Simulation summary

Ag2MnSb2S6 (C2/m, #12) by DFT (r2SCAN) → mean on site force constant (Ag) 42 N/m, mean on site force constant (Mn) 68 N/m, mean on site force constant (Sb) 121 N/m, mean on site force constant (S) 74 N/m
CdAs2 (I4122, #98) by DFT (r2SCAN) → band edge's slope at 300 K (conduction edge at a fixed lattice) -0.09 meV/K, band edge's zero point shift (conduction edge at a fixed lattice) -9 meV, band edge's shift at 300 K (conduction edge at a fixed lattice) -33 meV